[ωB97X-D3(BJ)] transition state of the gas-phase silylation SiH(N(CH3)2)3 + Si2H6 → CH3N(CH3)SiH(SiH3)N(CH3)CH3 + SiH3N(CH3)2, S = 0 pathway: Si···N separation in the bond undergoing cleavage = 1.89 Å, breaking-bond Si-N MBO = 0.71, scissile Si–Si bond length = 2.63 Å, breaking Si···Si Mayer bond order = 0.57, Si···Si distance (forming bond) = 3.05 Å, Mayer bond order for the newly forming silicon–silicon bond = 0.27